DFT results

According to SevenNet-0 (machine-learned potential), Rb$_3$TaTe$_4$ in I$\bar{4}$3m ((001) in-plane biaxial strain of +2.4%) has a strain energy of 2.742 meV per atom and an average of the two in-plane principal stresses (tension taken as positive) of 0.421 GPa. At the PET-OMat-S (machine-learned potential) level, ordered MgSn$_{0.75}$Ge$_{0.25}$As$_2$ in P1 (under uniaxial strain of +1% in the [001] direction) shows a strain energy of 0.444 meV per atom and a σ (uniaxial, tension positive) of 0.533 GPa. According to r2SCAN, Hg3ZnS2Te2 in P3m1 (-2.4% biaxial strain in the (0001) plane) has a strain energy of 9.211 meV per atom and an average of the two in-plane principal stresses (tension taken as positive) of -2.136 GPa. According to rSCAN, chalcopyrite AgInSe$_2$ in I$\bar{4}$2d (under uniaxial strain of +1.6% in the [001] direction) has a strain energy of 0.543 meV per atom and a σ (uniaxial, tension positive) of 0.367 GPa.